DFT results

1. hydroxylated m-HfO2(-111) with 2.3 terminal and 2.3 bridging OH groups per nm², band of the bend of OH bonded to Al and Hf (the higher in wavenumber of 2 such; one mode per cell) at the reacting site after the step O-H* + AlMe3 → O-AlMe2* + CH4, in-plane cell area of 1.3 nm²: rev-vdW-DF2 (remark: such values missed their lab check in r2SCAN+rVV10; the product may have lower forms) wave number (harmonic) 947 1/cm
2. Ir(111) (clean), band of the umbrella of CH3 bonded to Ir (one mode per cell) at the reacting site before the step Me* + H* → CH4 (earlier: CH4 dissociates at a bond to H), in-plane cell area of 1.0 nm²: PBEsol (remark: such values missed their lab check in r2SCAN+rVV10) wave number (harmonic) 1148 1/cm
3. OH-terminated α-cristobalite SiO2(101) with 4.9 single Si-OH groups per nm², band of the O-H stretch of OH bonded to Al and Si (mixed with the O-H stretch of weakly hydrogen-bonded OH bonded to Si; one mode per cell) at the reacting site after the step O-SiMe3* + Al2Me6 → O-Al2Me5* + SiMe4 (earlier: SiMe3(NMe2) binds at O-H and loses NMe2 as HNMe2), in-plane cell area of 1.6 nm²: rev-vdW-DF2 (remark: such values missed their lab check in r2SCAN+rVV10; the product may have lower forms) wave number (harmonic) 3593 1/cm
4. GaN(10-10) slab with a single H adsorbed on every top-layer N and a single NH2 on every top-layer Ga, band of the scissor of NH2 bonded to Ga (4 modes per cell) at the reacting site before the step N-H* + HfCl4 → N-HfCl3* + HCl, in-plane cell area of 1.0 nm²: rev-vdW-DF2 intensity-weighted band center in the harmonic approximation 1518 1/cm